Calculated properties

rev-vdW-DF2 gives HCOOH adsorbed on the (211) face of rhodium with an existing adlayer of 1.7 acac/nm² (1.78 nm² cell, acac: acetylacetonate) a minimum adsorbate–surface O–Rh distance of 2.13 Å, a longest intra-adsorbate O-C bond length of 1.31 Å, an intramolecular C–H bond length of the adsorbed species of 1.10 Å and an intramolecular O–H bond length of the adsorbed species of 1.02 Å.